Computed values

Task: estimate the r2SCAN+rVV10, with faces that PET-OMat relaxed and DFT didn't result for orthorhombic Cs3AuPbGe3 [Pmm2, No. 25].
Answer: formation energy of a 5 nm particle, from slabs that a learned potential alone relaxed -0.280 eV per atom